Relaxed structures from a DFT study of As on Al's site at the As core of the 90° Shockley partial in AlAs (F-43m)

They can include metastable forms and reference structures, such as a clean host or a free molecule. Learned potentials proposed many of the starting structures, and made any amorphous part.

The defect in the dipole's cell (Al287As289, charge +1, net moment 1 μB), relaxed in r2SCAN:
576
Lattice="19.6482 -19.728 0.0167 22.0094 19.728 -0.0284 0 0 16.0645" pbc="T T T"
Al 22.735 -16.019 0.013
As 22.633 -13.557 0.01
Al 18.008 -12.735 0.009
As 10.98 -10.291 0.017
As 17.979 -10.271 0.009
As 24.898 -10.242 0.006
Al 20.302 -9.451 0.009
As 20.34 -6.988 0.013
As 27.231 -6.988 0.01
Al 15.713 -6.165 0.003
Al 22.659 -6.161 0.011
Al 29.539 -6.205 0.016
Al 8.619 -6.128 0.013
As 8.534 -3.662 0.016
As 15.844 -3.702 0.002
As 22.779 -3.696 0.017
As 29.605 -3.739 -0.001
Al 3.823 -2.865 0.006
Al 18.206 -2.882 0.008
Al 25.101 -2.872 0.013
As 18.551 -0.434 0.005
Al 1.113 0.419 0.006
Al 20.873 0.426 0.002
As 28.156 2.844 0.044
As 35.479 2.83 -0.008
As 21.175 2.875 0.01
Al 16.667 3.744 0.005
Al 23.501 3.722 0.015
As 30.627 6.065 0.026
As 16.736 6.184 0.008
As 23.624 6.176 0.01
Al 32.975 6.942 -0.008
Al 19.038 6.995 0.005
Al 25.956 6.987 0.011
As 12.155 9.43 -0.011
As 19.062 9.447 0.003
As 26 9.451 0
Al 14.46 10.217 0.023
Al 21.363 10.281 -0.004
Al 28.329 10.274 0.007
As 21.326 12.74 -0.016
As 28.307 12.744 -0.01
Al 16.727 13.481 -0.014
Al 23.635 13.566 -0.017
As 3.454 -0.417 0.071
As 25.308 -0.381 0.093
Al 7.991 0.431 0.057
Al 30.638 3.566 0.072
As 14.437 12.66 0.058
Al 31.92 -3.026 0.189
Al 14.064 0.63 0.17
As 32.45 -0.613 0.647
Al 11.516 0.64 1.541
As 34.748 -0.616 1.717
As 12.249 -3.604 1.874
As 10.955 2.979 1.94
As 16.983 -16.844 2.002
Al 19.295 -16.014 2.013
As 19.175 -13.557 2.014
As 26.063 -13.516 1.996
Al 14.477 -12.768 2.014
Al 21.485 -12.735 2.017
As 14.473 -10.286 2.013
As 21.451 -10.276 2.016
As 28.335 -10.266 2.001
Al 16.811 -9.456 2.018
Al 30.651 -9.516 2.009
Al 9.824 -9.418 2.029
Al 23.756 -9.446 2.018
As 30.645 -7.083 2.007
As 16.853 -6.985 2.025
As 23.785 -6.989 2.019
As 9.837 -6.922 2.021
Al 19.191 -6.17 2.022
Al 26.094 -6.187 2.015
Al 12.187 -6.092 1.958
As 5.043 -3.67 2.022
As 19.317 -3.705 2.032
As 26.175 -3.722 2.02
Al 35.154 -3.042 1.988
Al 14.677 -2.854 1.989
Al 21.653 -2.869 2.028
Al 28.476 -2.946 1.98
As 21.915 -0.411 2.046
As 28.75 -0.438 1.962
Al 17.491 0.416 2.025
Al 39.348 0.434 1.96
As 4.23 2.872 2
As 17.742 2.867 2.016
As 24.635 2.902 2.041
Al 34.211 3.584 2
Al 20.052 3.706 2.022
Al 6.486 3.767 1.973
Al 13.232 3.815 2.01
As 34.144 6.077 1.995
As 13.289 6.241 2.011
As 20.167 6.162 2.016
As 27.125 6.153 2.02
Al 29.479 6.943 2.042
Al 8.707 7.024 1.964
Al 15.603 6.987 2.02
Al 22.476 7.004 2.018
As 15.614 9.427 2.026
As 29.511 9.431 2.014
As 22.519 9.464 2.007
Al 17.91 10.25 2.012
Al 24.838 10.29 2.006
As 17.875 12.702 2.003
As 24.816 12.754 1.995
Al 20.164 13.545 1.993
Al 27.137 13.591 2
As 20.051 16.003 1.973
Al 22.337 16.848 1.975
As 22.013 19.303 1.98
Al 32.939 -6.311 2.103
Al 7.366 -2.793 2.057
As 15.174 -0.426 2.065
Al 4.661 0.428 2.05
Al 24.217 0.475 2.091
As 31.763 2.781 2.137
Al 26.996 3.693 2.076
As 32.899 -3.875 2.222
As 7.055 -0.339 2.176
Al 31.058 0.424 2.371
As 11.809 -0.417 3.753
Al 35.754 0.413 3.84
Al 11.184 -2.803 3.943
As 38.133 -0.425 3.898
As 20.447 -16.852 4.019
Al 22.745 -16.022 4.028
As 15.677 -13.569 4.017
As 22.63 -13.566 4.024
Al 18.005 -12.743 4.021
Al 24.925 -12.736 4.022
As 10.989 -10.283 4.031
As 17.979 -10.28 4.022
As 24.884 -10.285 4.023
Al 20.301 -9.458 4.024
Al 27.186 -9.488 4.015
Al 13.315 -9.414 4.015
As 20.341 -6.996 4.026
As 27.184 -7.048 4.023
As 13.336 -6.923 3.999
Al 29.498 -6.329 4.009
Al 22.656 -6.166 4.027
Al 15.694 -6.133 4.03
Al 8.683 -6.024 4.035
As 29.482 -3.901 3.982
As 36.294 -3.773 4.015
As 15.79 -3.66 4.042
As 22.776 -3.704 4.03
As 8.708 -3.503 4.042
Al 3.804 -2.873 4.021
Al 18.173 -2.865 4.038
Al 25.09 -2.88 4.031
As 3.464 -0.42 4.013
As 25.356 -0.418 4.041
Al 1.141 0.424 3.993
Al 27.64 0.448 3.955
As 14.321 2.875 3.99
As 21.175 2.878 4.036
As 35.457 2.854 3.988
As 7.555 3.017 4.008
Al 16.623 3.692 4.027
Al 37.801 3.698 3.974
Al 9.844 3.806 3.993
As 16.72 6.145 4.025
As 9.851 6.245 3.969
As 23.632 6.191 4.03
Al 12.15 7.026 4.018
Al 19.024 6.973 4.025
Al 25.965 7.008 4.029
Al 32.988 6.954 4.012
As 19.056 9.427 4.016
As 12.148 9.459 4.016
As 26.019 9.477 4.014
Al 14.466 10.205 4.04
Al 21.357 10.27 4.016
Al 28.353 10.312 4.016
As 21.323 12.728 4.001
As 28.36 12.8 4.003
Al 16.728 13.498 4.015
Al 23.628 13.557 4
As 23.51 16.015 3.984
Al 18.891 16.849 3.966
As 18.496 -0.414 4.09
Al 14.087 0.416 4.087
Al 20.835 0.43 4.074
As 28.194 2.853 4.064
Al 30.618 3.626 4.137
Al 23.498 3.735 4.051
As 30.642 6.105 4.074
As 14.455 12.639 4.068
Al 31.705 -3.047 4.214
Al 8.039 0.62 4.283
As 31.166 -0.623 4.705
Al 10.347 0.618 5.416
As 28.876 -0.615 5.776
As 34.834 -0.482 5.875
Al 39.311 0.419 5.921
As 16.962 -16.855 6.013
Al 19.282 -16.026 6.025
As 19.166 -13.566 6.031
As 26.059 -13.519 6.045
Al 14.515 -12.728 6.027
Al 21.479 -12.744 6.034
As 14.492 -10.257 6.019
As 21.443 -10.284 6.034
As 28.336 -10.267 6.025
Al 23.749 -9.456 6.03
Al 30.645 -9.494 6.041
Al 9.829 -9.411 6.04
Al 16.827 -9.443 6.028
As 30.639 -7.054 6.04
As 16.868 -6.979 6.025
As 23.775 -7.001 6.036
As 9.841 -6.918 6.039
Al 19.203 -6.164 6.033
Al 26.084 -6.21 6.035
Al 12.188 -6.076 6.027
As 26.158 -3.756 6.038
As 5.012 -3.706 6.021
As 19.335 -3.703 6.033
As 12.247 -3.585 6.034
Al 28.468 -3.037 5.994
Al 21.671 -2.865 6.043
Al 35.134 -2.948 6
Al 7.321 -2.814 6.036
As 22.002 -0.414 6.049
As 4.214 2.875 6.028
As 10.977 2.945 5.956
As 17.734 2.863 6.04
As 24.66 2.895 6.047
Al 13.26 3.743 6.005
Al 20.047 3.701 6.045
Al 34.277 3.692 6.03
Al 6.48 3.761 6.042
As 13.286 6.189 6.01
As 20.166 6.16 6.036
As 27.124 6.175 6.039
As 34.197 6.156 6.016
Al 8.708 7.018 5.992
Al 15.593 6.971 6.034
Al 22.476 7 6.039
As 15.614 9.412 6.041
As 22.516 9.458 6.026
As 29.509 9.462 6.031
Al 17.911 10.238 6.023
Al 24.835 10.278 6.024
As 17.885 12.687 6.01
As 24.804 12.738 6.01
Al 20.166 13.553 6.005
Al 27.123 13.566 6.008
As 20.051 16.016 5.977
Al 22.339 16.856 5.988
As 22.018 19.315 5.966
Al 32.946 -6.304 6.082
As 32.914 -3.863 6.138
Al 14.658 -2.805 6.076
As 6.753 -0.414 6.111
Al 4.48 0.415 6.066
Al 17.36 0.42 6.109
Al 24.321 0.449 6.064
As 31.942 2.828 6.143
Al 27.014 3.716 6.051
Al 29.47 6.985 6.059
As 14.982 -0.356 6.213
Al 32.61 0.444 6.383
As 10.217 -0.411 7.695
Al 10.834 -2.793 7.945
Al 27.936 0.425 7.941
Al 35.968 0.392 7.856
As 20.433 -16.855 8.038
Al 22.729 -16.021 8.047
As 15.682 -13.56 8.037
As 22.63 -13.559 8.043
Al 18.009 -12.735 8.042
Al 24.917 -12.695 8.039
As 17.98 -10.27 8.041
As 24.896 -10.245 8.04
Al 13.327 -9.434 8.032
Al 20.303 -9.449 8.043
Al 27.205 -9.445 8.033
As 13.37 -6.959 8.012
As 20.344 -6.985 8.045
As 27.229 -6.991 8.044
Al 15.72 -6.153 8.038
Al 22.663 -6.157 8.047
Al 29.541 -6.213 8.049
Al 8.611 -6.133 8.05
As 36.295 -3.801 7.984
As 15.855 -3.695 8.037
As 22.798 -3.691 8.049
As 29.608 -3.747 8.033
Al 3.819 -2.866 8.04
Al 25.123 -2.86 8.049
As 18.589 -0.429 8.047
As 25.553 -0.412 7.993
As 38.276 -0.435 7.959
Al 1.108 0.417 8.041
As 35.477 2.827 8.019
As 7.622 2.879 8.018
As 28.24 2.864 8.019
As 14.399 3.018 8.029
Al 37.802 3.705 8.006
Al 9.871 3.777 7.966
Al 16.681 3.765 8.046
As 9.847 6.219 7.992
As 16.751 6.203 8.046
As 23.632 6.175 8.047
Al 12.152 6.994 8.017
Al 19.046 7.009 8.043
Al 32.991 6.97 8.028
As 12.15 9.431 8.021
As 19.067 9.458 8.038
As 26 9.452 8.037
Al 14.46 10.205 8.045
Al 21.366 10.289 8.033
Al 28.327 10.275 8.043
As 21.327 12.746 8.018
As 28.301 12.74 8.025
Al 16.728 13.479 8.01
Al 23.635 13.567 8.018
As 23.519 16.025 8.001
Al 18.898 16.829 7.987
As 10.991 -10.27 8.051
As 8.518 -3.675 8.052
Al 18.216 -2.872 8.05
As 3.446 -0.419 8.106
Al 7.926 0.405 8.081
Al 20.91 0.424 8.058
As 21.191 2.876 8.05
Al 30.637 3.64 8.106
Al 23.519 3.717 8.058
As 30.651 6.119 8.057
Al 25.963 6.99 8.052
As 14.442 12.644 8.067
Al 31.932 -3.039 8.204
Al 13.965 0.622 8.3
As 32.501 -0.631 8.645
Al 11.641 0.613 9.4
As 34.775 -0.627 9.739
As 12.259 -3.582 9.894
As 16.979 -16.845 10.035
Al 19.292 -16.014 10.047
As 19.175 -13.556 10.048
As 26.061 -13.521 10.03
Al 14.482 -12.764 10.047
As 14.48 -10.281 10.045
As 21.455 -10.272 10.049
As 28.331 -10.263 10.039
Al 30.646 -9.515 10.042
As 30.642 -7.083 10.045
Al 12.193 -6.07 9.987
Al 35.174 -3.056 10.007
Al 28.535 -2.916 10.046
Al 14.699 -2.823 10.023
As 28.872 -0.458 9.985
Al 24.43 0.427 10.046
Al 39.334 0.431 9.987
As 4.224 2.87 10.033
As 10.96 2.937 9.963
As 17.763 2.87 10.05
Al 34.2 3.586 10.029
Al 6.482 3.76 10
Al 13.223 3.806 10.006
As 34.153 6.083 10.025
As 13.29 6.238 10.041
Al 8.704 7.026 9.995
Al 15.599 6.993 10.049
As 29.516 9.443 10.049
As 22.521 9.464 10.042
Al 17.906 10.256 10.044
Al 24.84 10.287 10.045
As 17.87 12.708 10.034
As 24.813 12.751 10.031
Al 20.16 13.55 10.026
Al 27.134 13.588 10.034
As 20.045 16.008 10.003
Al 22.332 16.85 10.007
As 22.006 19.305 10.016
Al 21.486 -12.733 10.05
Al 16.817 -9.45 10.051
Al 9.83 -9.407 10.064
Al 23.76 -9.438 10.051
As 16.864 -6.979 10.057
As 23.797 -6.98 10.052
As 9.844 -6.914 10.053
Al 32.95 -6.349 10.115
Al 19.203 -6.16 10.057
Al 26.106 -6.165 10.051
As 5.035 -3.675 10.056
As 19.346 -3.696 10.065
As 26.218 -3.702 10.055
Al 21.691 -2.856 10.062
Al 7.357 -2.798 10.092
As 15.273 -0.426 10.095
As 22.061 -0.407 10.058
Al 4.647 0.425 10.091
Al 17.544 0.411 10.074
As 31.771 2.795 10.144
As 24.696 2.88 10.052
Al 20.064 3.711 10.057
Al 27.065 3.674 10.061
As 27.143 6.144 10.051
As 20.175 6.167 10.05
Al 22.484 7.005 10.052
Al 29.489 6.957 10.076
As 15.611 9.433 10.059
As 32.939 -3.93 10.2
As 7.028 -0.348 10.221
Al 31.147 0.406 10.361
As 11.794 -0.399 11.706
As 38.128 -0.425 11.931
Al 35.745 0.406 11.892
Al 13.318 -9.411 12.044
As 13.34 -6.919 12.025
As 29.534 -3.891 12.033
Al 11.195 -2.773 11.96
Al 1.14 0.424 12.034
Al 14.08 0.4 12.045
As 35.449 2.849 12.019
As 14.317 2.868 11.997
As 7.558 3.012 12.034
Al 16.615 3.693 12.041
Al 37.793 3.694 12.009
Al 9.848 3.805 11.977
As 9.851 6.245 11.996
Al 12.148 7.029 12.039
Al 32.992 6.953 12.042
As 19.053 9.432 12.048
As 12.147 9.462 12.049
As 26.024 9.463 12.049
Al 21.354 10.273 12.047
As 21.318 12.732 12.034
As 28.362 12.799 12.037
Al 16.723 13.498 12.048
Al 23.625 13.559 12.033
As 23.506 16.017 12.018
Al 18.887 16.849 12.001
As 20.448 -16.851 12.054
Al 22.747 -16.02 12.062
As 15.677 -13.571 12.051
As 22.632 -13.563 12.058
Al 18.005 -12.741 12.055
Al 24.927 -12.73 12.053
As 10.993 -10.283 12.063
As 17.984 -10.277 12.055
As 24.888 -10.277 12.057
Al 20.307 -9.451 12.057
Al 27.187 -9.469 12.052
As 20.355 -6.989 12.059
As 27.191 -7.026 12.063
Al 29.507 -6.308 12.054
Al 22.674 -6.151 12.062
Al 15.7 -6.133 12.06
Al 8.685 -6.021 12.063
As 36.29 -3.774 12.053
As 15.805 -3.663 12.069
As 22.818 -3.691 12.065
As 8.716 -3.502 12.069
Al 3.801 -2.873 12.054
Al 18.189 -2.86 12.063
Al 25.142 -2.854 12.075
As 3.469 -0.419 12.065
As 18.579 -0.416 12.117
As 25.511 -0.407 12.089
Al 20.921 0.422 12.076
Al 27.878 0.37 12.068
As 28.223 2.83 12.085
As 21.198 2.875 12.061
Al 23.527 3.715 12.052
As 16.718 6.148 12.054
As 30.653 6.099 12.102
As 23.644 6.176 12.055
Al 19.021 6.977 12.052
Al 25.979 6.989 12.056
Al 14.464 10.208 12.075
Al 28.354 10.31 12.05
As 14.451 12.64 12.107
Al 31.794 -3.093 12.186
Al 30.625 3.614 12.16
Al 8.048 0.616 12.307
As 31.466 -0.691 12.526
Al 10.381 0.63 13.389
As 29.343 -0.49 13.872
As 16.961 -16.854 14.047
As 14.489 -10.263 14.049
Al 28.588 -2.864 14.013
Al 35.143 -2.946 14.049
As 34.885 -0.482 13.961
Al 39.304 0.419 13.959
As 10.965 2.957 13.964
Al 13.242 3.749 13.988
Al 27.008 3.68 14.048
As 34.19 6.14 14.048
As 13.285 6.192 14.034
Al 8.711 7.022 14.016
As 17.879 12.689 14.047
As 24.805 12.737 14.04
Al 20.161 13.554 14.039
Al 27.126 13.567 14.038
As 20.045 16.017 14.015
Al 22.334 16.857 14.023
As 22.012 19.316 14.002
Al 19.282 -16.023 14.058
As 19.17 -13.562 14.064
As 26.063 -13.516 14.076
Al 14.508 -12.735 14.059
Al 21.483 -12.735 14.066
As 21.455 -10.271 14.067
As 28.338 -10.263 14.056
Al 30.647 -9.49 14.075
Al 9.827 -9.419 14.07
Al 16.825 -9.447 14.061
Al 23.762 -9.432 14.062
As 30.645 -7.053 14.08
As 16.868 -6.983 14.057
As 23.806 -6.969 14.07
As 9.84 -6.923 14.068
Al 32.95 -6.295 14.128
Al 19.204 -6.167 14.063
Al 12.188 -6.083 14.052
Al 26.117 -6.141 14.073
As 5.017 -3.703 14.053
As 19.339 -3.706 14.062
As 26.256 -3.669 14.086
As 12.247 -3.592 14.052
Al 21.678 -2.87 14.063
Al 7.33 -2.82 14.059
Al 14.657 -2.831 14.095
As 22.024 -0.42 14.085
Al 4.511 0.419 14.11
Al 17.387 0.419 14.101
Al 24.34 0.449 14.056
As 4.223 2.877 14.061
As 17.726 2.864 14.059
As 24.656 2.891 14.075
Al 20.047 3.698 14.06
Al 34.263 3.672 14.065
Al 6.488 3.765 14.065
As 27.131 6.146 14.078
As 20.163 6.157 14.061
Al 15.591 6.976 14.06
Al 22.477 6.993 14.058
Al 29.474 6.966 14.085
As 15.61 9.418 14.08
As 29.509 9.447 14.064
As 22.516 9.453 14.053
Al 17.908 10.24 14.056
Al 24.835 10.275 14.051
As 32.922 -3.86 14.189
As 6.801 -0.412 14.167
As 14.991 -0.375 14.18
As 31.933 2.78 14.166
Al 32.617 0.388 14.374
As 10.356 -0.388 15.73
As 27.741 0.348 15.933
Al 35.989 0.399 15.924
As 13.362 -6.971 16.042
As 36.29 -3.801 16.038
Al 10.863 -2.812 15.979
As 38.288 -0.436 16.009
Al 37.803 3.708 16.039
Al 9.872 3.791 15.975
As 9.852 6.227 16.022
Al 12.157 6.995 16.044
As 23.522 16.025 16.032
Al 18.895 16.828 16.031
As 20.438 -16.853 16.069
As 15.681 -13.559 16.07
Al 24.919 -12.691 16.068
Al 13.318 -9.448 16.062
Al 27.206 -9.443 16.062
As 7.631 2.89 16.052
As 14.343 3.027 16.053
